- Na₄EuGe₂Te₆ (C2): r2SCAN+rVV10 electrons per atom (filled shells, Eu 5d) 1.4, electrons per atom (filled shells, Eu 4f) 6.9, band centre from the valence band top (filled shells, Eu 4f) -0.04 eV, electrons per atom (filled shells, Ge 4s) 1.4, band centre from the valence band top (filled shells, Ge 4s) -10.04 eV, electrons per atom (filled shells, Ge 4p) 2.5
- RbHg3Cl7 (C2/m): r2SCAN with spin–orbit coupling valence spin splitting 0.00 meV, valence spin splitting coefficient α 0.00 eV Å, conduction spin splitting 0.00 meV, conduction spin splitting coefficient α 0.00 eV Å
- KPuO₃Cl (P2₁/m): r2SCAN meta-GGA nearest neighbours (Pu–O) 1.78 Å, nearest neighbours (K–O) 2.78 Å, nearest neighbours (Cl–O) 2.95 Å
- Co₃InN (Pm3̄m): r2SCAN meta-GGA formation energy 0.00 eV per atom
- Cs₂ZnGeTe₄ (I4̄2m): r2SCAN+rVV10 electron density of states mass 0.43 m_e, effective density of conduction states at 300 K 7.1e+18 per cm³, distance to the next conduction band 1.93 eV, hole mass 0.79 m_e, hole density of states mass 1.5 m_e, effective density of valence states at 300 K 4.7e+19 per cm³
- Mg₃Ir₄Sn (Pmmm): r2SCAN meta-GGA absorption of a small sphere in water (400 to 700 nm) 19 μm²/μm³, absorption of a small sphere in water (700 to 1350 nm) 7.8 μm²/μm³
- CsNa₂Pb₂Br₇ (I4/mmm): HSE06 hybrid DFT calculated band gap 2.60 eV
- YScTe₃ (P2₁/m): r2SCAN+rVV10 electron mass (along b) 0.44 m_e, electron mass (along a) 0.69 m_e, electron mass (normal to the ab plane) 5.7 m_e
- HfPd₈Sb₂ (Immm): r2SCAN meta-GGA formation energy -0.57 eV per atom
- NiGa₂S₄ (nickel gallium sulfide) (C2): r2SCAN meta-GGA net magnetic moment 0.00 μB per atom
- Ti₂Nb₄C₃S₃ (C2/c): r2SCAN meta-GGA mean Bader basin volume (Ti) 8.8 Å³, mean Bader basin volume (Nb) 12.2 Å³, mean Bader basin volume (C) 12.2 Å³, mean Bader basin volume (S) 19.2 Å³
- Nb4GaC2 (R-3m): r2SCAN meta-GGA (remark: metallic, and in good metals electrons carry most of the heat) electronic thermal conductivity by Wiedemann Franz at 300 K 28 W/(m K), bulk over shear modulus 2.10, longitudinal sound speed 6.53 km/s, transverse sound speed 3.52 km/s, mean sound speed 3.93 km/s, Debye temperature 481 K, minimum lattice thermal conductivity 1.3 W/(m K)